* a-Si3N4 with 4.3 NH2/nm² and 4.3 NH/nm², reaction B2H6 → B2H6* (in which its B-H bond parts), 1.16 nm² surface unit cell: r2SCAN+rVV10 (remark: one patch of a glass that a learned potential made; the slab has a lower form) d_TS(B–N) of the bond formed in the reaction 2.23 Å, B–H separation at the saddle point for the bond that breaks 1.53 Å, lower bound on ν_imag of the transition state 239 1/cm, ZPE(TS) − ZPE(separated reactants) 0.04 eV
* clean InN (10-10) facet, reaction B(C2H5)3(g) → B(C2H5)2* + C2H5* (dissociative adsorption; B(C2H5)2 goes to the N atom and C2H5 to the In atom) at two bonded surface atoms (bare In and bare N), surface cell area 1.61 nm²: r2SCAN+rVV10 transition-state interatomic distance of the B–N bond made in the reaction 1.61 Å, transition-state interatomic distance of the C–In bond made in the reaction 2.40 Å, R(B-C) in the transition-state geometry, bond broken 1.92 Å, lower bound on the magnitude of the imaginary frequency at the transition state 185 1/cm